First-principles data

crystal; symmetry; system; functional; remark; result
In₂GaSb₃; C2/m; chemically ordered, C2/m; r2SCAN meta-GGA; -; "density of states N(E) averaged over approximately E_F ± 0.4 eV 0.547 states/eV per atom; total energy with respect to the Immm-ordered phase -4.962 meV per atom"
Zn₅S₂SeTe₂; Cm; -; Stillinger-Weber (force field); without LO-TO splitting; top zone-centre optical mode 429 cm-1